Task: estimate the r2SCAN+D3(BJ) result for C7H3F2N (space group P21/m) (pressurized to 6 GPa).
Answer: calculated energy band gap 3.16 eV

Q: What does GGA-PBEsol give for AuGaSe4Zn2 (space group Amm2)?
A: The formation enthalpy is -0.41 eV per atom.

Q: What does revM11 give for CdGeIn2O5 (space group P3m1)?
A: The calculated energy band gap is 6.10 eV.

Task: estimate the HSE06 result for Nb3Ru5Ti2 (space group P4/mmm) (pressurized to 2.5 GPa).
Answer: electronic density of states near the Fermi level (within about 0.2 eV) 0.681 states/eV per atom

Q: What does SevenNet-0 (machine-learned potential) give for Be3HgS4 (space group P-43m)?
A: The formation enthalpy is -0.71 eV per atom.

Task: estimate the GLLB-SC result for Pb6STe5 (space group C2/m) (+2% isotropic strain within the (010) plane).
Answer: mh* (harmonic average over directions) 0.182 m₀

Task: estimate the HSE06 result for Pb3Pd4Sr2Zn (space group P-4m2).
Answer: lowest q = 0 optical phonon frequency ν_opt (minus sign if imaginary) -29.77 cm^-1

Q: What does GGA-PBEsol give for Cr2FeGaN (space group P4/mmm)?
A: The C13 is 131.9 GPa, the C33 is 450.2 GPa, the C44 is 119.3 GPa, the largest local spin magnetic moment μ_spin is 1.187 Bohr magnetons, the isotropic Poisson ratio (VRH) is 0.275 and the polycrystalline longitudinal sound velocity is 7.423 km/s.